Computed values

1. 4H-SiC in P63mc, Be on Si's site next to Ge on Si's site, 4H polytype, charge -1, spin 1/2, on the hexagonal site of Si and the hexagonal site of Si, about C1 symmetry, nucleus: C with 3 Si at 1.85 to 1.86 Å, with the most spin: HSE06 smallest-magnitude principal component of the carbon-13 HFC tensor 23.0 MHz, ¹³C hyperfine tensor eigenvalue with the second-largest absolute value 23.0 MHz, largest-magnitude principal value of the ¹³C hyperfine tensor 175 MHz, core spin-polarisation contribution to the ¹³C Fermi contact term -57.9 MHz